Computed values

Q: What does r2SCAN ΔSCF on r2SCAN+rVV10 geometries give for a C atom (in C5HF6O2; bonded to O and 2 C; one of 2 alike) of reacted hexafluoroacetylacetone (enol) (split into C5HF6O2 (on Hf) and H (on O)) on HfO<sub>2</sub>(-111) (monoclinic, hydroxylated, 2.3 terminal OH nm⁻² + 2.3 bridging OH nm⁻²) (adsorbed at an areal density of 0.76/nm²) (remark: its lab check passed, but had no case like this; other products may be lower; less sure, as electrons probably drifted into a level that the hole pulls down)?
A: The C 1s XPS peak position on a binding-energy scale zeroed at the adsorbate-free surface's vacuum level and calibrated with one measured line is 292.82 eV.

Task: estimate the PBEsol ΔSCF on r2SCAN+rVV10 geometries result for a C atom (bonded to F and 2 C; one of 2 alike) of intact adsorbed hexafluorobutadiene on bare CoSi2(111), ending in a Si-Co-Si trilayer (coverage 0.91 per nm²) (remark: its lab check passed, but had no case like this; at best metastable, as a reacted form is lower).
Answer: Fermi-referenced C 1s XPS binding energy calibrated to a single measured peak 286.22 eV

Q: What does HSE06 ΔSCF on r2SCAN+rVV10 geometries give for a C atom (in C2H7NSi; bonded to 3 H and N; one of 2 alike) of the adsorbed product of the step N-H* + N-SiH(NMe2)2* → (N)2SiH(NMe2)* + HNMe2 (earlier: SiH(NMe2)3 binds at N-H and loses NMe2 as HNMe2) on NH<sub>2</sub>/NH-terminated β-Si<sub>3</sub>N<sub>4</sub>(0001) with 6.0 NH<sub>2</sub> nm⁻² and 6.0 NH nm⁻² (adsorbed at an areal density of 0.67/nm²) (remark: its lab check passed, but had no case like this; the product may have lower forms)?
A: The C 1s XPS peak position on a binding-energy scale zeroed at the adsorbate-free surface's vacuum level and calibrated with one measured line is 289.95 eV.

Q: What does PBEsol ΔSCF on r2SCAN+rVV10 geometries give for a C atom (bonded to 3 H and N; C-N 1.46 Å; one of 4 alike) of intact adsorbed ZrCp(NMe2)3 on Ru(0001) slab with an ordered (2×2) overlayer of O adatoms in threefold hcp positions (¼ monolayer) (adsorbed at an areal density of 0.99/nm²) (remark: its lab check passed, but had no case like this)?
A: The Fermi-referenced C 1s XPS binding energy calibrated to a single measured peak is 285.22 eV.

Task: estimate the PBEsol ΔSCF on r2SCAN+rVV10 geometries result for a C atom (in C9H15Pt; bonded to 3 C and Pt) of the adsorbed product of the step Pt(MeCp)Me3 → C9H15Pt* + H* (Pt(MeCp)Me3 dissociates at a C-H bond of the ring's methyl) on p(2×2)-O/Ir(111) (0.25 ML, fcc hollow) (adsorbed at an areal density of 0.98/nm²) (remark: its lab check passed, but had no case like this; the product may have lower forms).
Answer: Fermi-referenced C 1s XPS binding energy calibrated to a single measured peak 284.67 eV

Q: What does RPBE ΔSCF on r2SCAN+rVV10 geometries give for a C atom (bonded to 3 H and N; one of 3 alike) of intact adsorbed NMe3 on adsorbate-free Rh(111) (adsorbed at an areal density of 1.01/nm²) (remark: its lab check passed, but had no case like this)?
A: The Fermi-referenced C 1s XPS binding energy calibrated to a single measured peak is 285.46 eV.

Q: What does r2SCAN ΔSCF on r2SCAN+rVV10 geometries give for a C atom (in C12H31MoN4; bonded to 3 H and C; one of 6 alike) of reacted Mo(NtBu)2(NMe2)2 (turned into C12H31MoN4 (with H from the slab, on O)) on amorphous SiO2 with 4.1 OH per nm² (coverage 0.34 per nm²) (remark: its lab check passed, but had no case like this; one small patch, and a learned potential made the glass; the surface is metastable, as it has a lower form; other products may be lower)?
A: The C 1s XPS peak position on a binding-energy scale zeroed at the adsorbate-free surface's vacuum level and calibrated with one measured line is 289.85 eV.

Task: estimate the r2SCAN ΔSCF on r2SCAN+rVV10 geometries result for a C atom (in C5H11O2; bonded to H, 2 O and C) of reacted tBuCOOH (turned into C5H11O2 (with H from the slab, on Si)) on Si0.5Ge0.5(100)-(2×1), with one H on each dimer atom (coverage 0.82 per nm²) (remark: one random arrangement of the alloy; other products may be lower).
Answer: C 1s XPS peak position on a binding-energy scale zeroed at the adsorbate-free surface's vacuum level and calibrated with one measured line 292.32 eV

Task: estimate the r2SCAN ΔSCF on r2SCAN+rVV10 geometries result for a C atom (in C10H9ClHf; bonded to 2 C and Hf, and to 2 W of the surface) of reacted HfCp2Cl2 (split into C10H9ClHf (on W), H (on W) and Cl (on W)) on adsorbate-free W(110) (adsorbed at an areal density of 0.88/nm²) (remark: its lab check passed, but had no case like this; other products may be lower).
Answer: Fermi-referenced C 1s XPS binding energy calibrated to a single measured peak 284.23 eV

Q: What does r2SCAN ΔSCF on r2SCAN+rVV10 geometries give for a C atom (bonded to H and 2 C; the 2nd highest in binding energy of 3 such) of gaseous ethylbenzene (PhEt) (molecule in isolation)?
A: The C 1s core ionization energy (vacuum-level reference, calibrated using one measured peak) is 290.02 eV, the C 1s binding energy shift relative to C bonded to 4 H in gas-phase CH<sub>4</sub> is -0.82 eV, the C 1s binding-energy shift excluding final-state relaxation, relative to C coordinated to 4 H in gaseous CH<sub>4</sub> is 0.60 eV and the core-hole screening part of the C 1s CLS relative to C coordinated to 4 H in an isolated CH<sub>4</sub> molecule is -1.42 eV.

Q: What does r2SCAN ΔSCF on r2SCAN+rVV10 geometries give for a C atom (bonded to H, 2 C and N; one of 2 alike) of intact adsorbed SiH3(NiPr2) on Al<sub>2</sub>O<sub>3</sub> (amorphous, 7.2 surface F per nm²) (adsorbed at an areal density of 0.90/nm²) (remark: its lab check passed, but had no case like this; one small patch, and a learned potential made the glass; the surface is metastable, as it has a lower form; a bond of the surface opens)?
A: The C 1s XPS peak position on a binding-energy scale zeroed at the adsorbate-free surface's vacuum level and calibrated with one measured line is 292.35 eV.

Task: estimate the HSE06 ΔSCF on r2SCAN+rVV10 geometries result for a C atom (in C6H18N3Zr; bonded to 3 H and N; C-N 1.46 Å) of reacted Zr(NMe2)4 (split into C6H18N3Zr (on O and Zr) and C2H6N (on Zr)) on bare, unpassivated (-111) surface of the monoclinic polymorph of ZrO<sub>2</sub> (adsorbed at an areal density of 0.75/nm²) (remark: its lab check passed, but had no case like this; other products may be lower).
Answer: C 1s XPS peak position on a binding-energy scale zeroed at the adsorbate-free surface's vacuum level and calibrated with one measured line 289.99 eV

Q: What does HSE06 ΔSCF on r2SCAN+rVV10 geometries give for a C atom (in C9H17N2Zr; bonded to H, 2 C and Zr; one of 5 alike) of reacted ZrCp(NMe2)3 (split into C9H17N2Zr (on O and Zn) and C2H6N (on Ga)) on clean amorphous InGaZnO<sub>4</sub> surface (adsorbed at an areal density of 0.86/nm²) (remark: its lab check passed, but had no case like this; one small patch, and a learned potential made the glass; other products may be lower)?
A: The C 1s XPS peak position on a binding-energy scale zeroed at the adsorbate-free surface's vacuum level and calibrated with one measured line is 291.44 eV.

Task: estimate the r2SCAN ΔSCF on r2SCAN+rVV10 geometries result for a C atom (in C2H6N; bonded to 3 H and N; one of 2 alike) of the adsorbed product of the step Ti(NMe2)4 → Ti(NMe2)3* + NMe2* on adsorbate-free Cu(111) (adsorbed at an areal density of 1.14/nm²) (remark: its lab check passed, but had no case like this; the product may have lower forms).
Answer: Fermi-referenced C 1s XPS binding energy calibrated to a single measured peak 285.14 eV

Q: What does PBEsol ΔSCF on r2SCAN+rVV10 geometries give for a C atom (bonded to H, O and C, and to Co of the surface) of intact adsorbed MeCHO on adsorbate-free Co(0001) (adsorbed at an areal density of 1.19/nm²)?
A: The Fermi-referenced C 1s XPS binding energy calibrated to a single measured peak is 284.97 eV.

Task: estimate the PBEsol ΔSCF on r2SCAN+rVV10 geometries result for a C atom (bonded to H, N and 2 C; one of 2 alike) of intact adsorbed SiH3(NiPr2) on adsorbate-free Mo(110) (adsorbed at an areal density of 0.89/nm²) (remark: its lab check passed, but had no case like this; at best metastable, as a reacted form is lower).
Answer: Fermi-referenced C 1s XPS binding energy calibrated to a single measured peak 285.78 eV

Q: What does HSE06 ΔSCF on r2SCAN+rVV10 geometries give for a C atom (in C2H6Al; bonded to 3 H and Al; one of 2 alike) of the adsorbed product of the step N-H* + AlMe3 → N-AlMe2* + CH4 on (10-10)-oriented AlN whose outermost Al atoms each carry one NH<sub>2</sub> and whose outermost N atoms each carry one H (adsorbed at an areal density of 1.08/nm²) (remark: its lab check passed, but had no case like this; the product may have lower forms)?
A: The C 1s XPS peak position on a binding-energy scale zeroed at the adsorbate-free surface's vacuum level and calibrated with one measured line is 287.78 eV.

Task: estimate the RPBE ΔSCF on r2SCAN+rVV10 geometries result for a C atom (bonded to 3 H and Pt; one of 2 alike) of intact adsorbed Pt(MeCp)Me3 on bare, unpassivated (001) surface of the C54 polymorph of TiSi<sub>2</sub> (adsorbed at an areal density of 0.64/nm²) (remark: its lab check passed, but had no case like this; the thin slab distorts; the surface is metastable, as it has a lower form; partly dissociated, with a bond stretched by over 18%; at best metastable, as a reacted form is lower).
Answer: Fermi-referenced C 1s XPS binding energy calibrated to a single measured peak 283.28 eV

Task: estimate the r2SCAN ΔSCF on r2SCAN+rVV10 geometries result for a C atom (bonded to 2 H and 2 C; C-C 1.50 Å) of gaseous 1-ethylcyclopentadiene (EtCpH) (isolated molecule).
Answer: C 1s core ionization energy (vacuum-level reference, calibrated using one measured peak) 290.66 eV, C 1s binding energy shift relative to C bonded to 4 H in gas-phase CH<sub>4</sub> -0.18 eV, C 1s binding-energy shift excluding final-state relaxation, relative to C coordinated to 4 H in gaseous CH<sub>4</sub> 0.67 eV and core-hole screening part of the C 1s CLS relative to C coordinated to 4 H in an isolated CH<sub>4</sub> molecule -0.85 eV

Task: estimate the PBEsol ΔSCF on r2SCAN+rVV10 geometries result for a C atom (in C5H14AlO; bonded to H, O and 2 C) of reacted AlMe2(OiPr) (turned into C5H14AlO (with H from the slab, on O)) on TiN(111) slab capped by a complete O plane in place of the next N plane, with one O–H bond per three capping O atoms (adsorbed at an areal density of 1.08/nm²) (remark: its lab check passed, but had no case like this; an idealized termination; other products may be lower; the hole is probably overscreened in this small cell).
Answer: Fermi-referenced C 1s XPS binding energy calibrated to a single measured peak 287.85 eV

Task: estimate the HSE06 ΔSCF on r2SCAN+rVV10 geometries result for a C atom (bonded to N and 3 C; one of 2 alike) of gaseous bis(tert-butylimido)bis(dimethylamido)molybdenum (Mo(NtBu)2(NMe2)2) (molecule in isolation) (remark: its lab check passed, but lacked some of these elements).
Answer: C 1s core ionization energy (vacuum-level reference, calibrated using one measured peak) 291.10 eV and C 1s binding energy shift relative to C bonded to 4 H in gas-phase CH<sub>4</sub> 0.26 eV

Q: What does PBEsol ΔSCF on r2SCAN+rVV10 geometries give for a C atom (in C3H5O; bonded to 3 H and C) of reacted EtCOOH (split into C3H5O (on Ni and Si) and OH (on Si)) on bare NiSi(010), in the setting Pnma, whose b is the shortest axis (coverage 0.89 per nm²) (remark: its lab check passed, but had no case like this; the thin slab distorts; the surface is metastable, as it has a lower form; other products may be lower)?
A: The Fermi-referenced C 1s XPS binding energy calibrated to a single measured peak is 284.40 eV.

Task: estimate the PBEsol ΔSCF on r2SCAN+rVV10 geometries result for a C atom (bonded to 2 H and 2 C) of gaseous 1-methylcyclopentadiene (MeCpH) (molecule in isolation).
Answer: C 1s core ionization energy (vacuum-level reference, calibrated using one measured peak) 290.79 eV and C 1s binding energy shift relative to C bonded to 4 H in gas-phase CH<sub>4</sub> -0.05 eV

Q: What does PBEsol ΔSCF on r2SCAN+rVV10 geometries give for a C atom (bonded to 3 H and N; one of 6 alike) of gaseous tris(dimethylamido)(methyl)tin (SnMe(NMe2)3) (molecule in isolation)?
A: The C 1s core ionization energy (vacuum-level reference, calibrated using one measured peak) is 290.83 eV and the C 1s binding energy shift relative to C bonded to 4 H in gas-phase CH<sub>4</sub> is -0.01 eV.